r2SCAN run on Li2RhAl [No. 216] finished: ρph(300 K) along the best-conducting direction (r2SCAN) = 7.49 μΩ·cm, resistivity anisotropy ρ_max/ρ_min (r2SCAN) = 1, Ziman resistivity ρe-ph at T = 77 K (r²SCAN) = 1.03 μΩ·cm, phonon-limited temperature coefficient of resistivity α (r2SCAN, 300 K) = 0.39 % per K, r2SCAN Drude scattering time τ at room temperature = 14.5 fs, r2SCAN plasma frequency = 6.72 eV